Calculated properties

At the harmonic transition-state theory on rev-vdW-DF2 level, the reaction Rh(acac)(cod)* → Rh(CH3C(O)CHC(CH2)O)(cod)* + H* on Rh(111) precovered with 1.3 acac per nm² (1.57 nm² cell, acac: acetylacetonate, cod: 1,5-cyclooctadiene) (remark: this method missed its lab check on clean surfaces' barriers; any barrier to entering the layer is left out; may be too fast, as any rise to the separated fragments isn't counted) shows a log10 of the reactive sticking probability at 300 °C, assuming no blocking by the layer of 0.0.
According to harmonic transition-state theory on optB88-vdW//rev-vdW-DF2, the reaction Ru(PhEt)(chd)* → Ru(cyclo[C(CH2CH2)CHCHCHCHCH])(chd)* + H* on Ru(10-15) (PhEt: ethylbenzene, chd: 1,3-cyclohexadiene) (remark: the same calculation in rev-vdW-DF2 missed its lab check on barriers) has a reactive sticking coefficient at 300 °C (log10) of 0.0.